DFT results

Calculations on BeCd2HgTe4 (space group Cm, No. 8) with GGA-PBEsol yield a directionally averaged hole effective mass (harmonic mean) of 0.147 m0.